First-principles data

Crystal	Symmetry	System	Theory	Result
monoclinic Sn2PbSi5 (tin lead silicide)	Pm, no. 6	(001)-plane biaxial strain: +1.2%	GFN1-xTB (tight binding)	strain-induced change in total energy 2.536 meV/atom; mean in-plane stress σ_∥ (positive = tensile) 1.323 GPa
trigonal RuCo2Si6 (ruthenium cobalt silicide)	P-3m1, no. 164	-	DFT (r2SCAN)	electronic density of states near the Fermi level (within about 0.2 eV) 0.320 states/eV per atom